We ran r2SCAN+rVV10 on a C atom (bonded to 3 H and Al; one of 2 alike) of intact adsorbed AlMe2(OiPr) on clean Cu(111) (coverage 0.67 per nm²) and found that its minimum bond distance r_min(C–H) is 1.09 Å, its d_max(C–H) is 1.10 Å, its r(C-Al) is 1.97 Å and its height above the topmost non-hydrogen atom of the adsorbate-free surface is 3.1 Å.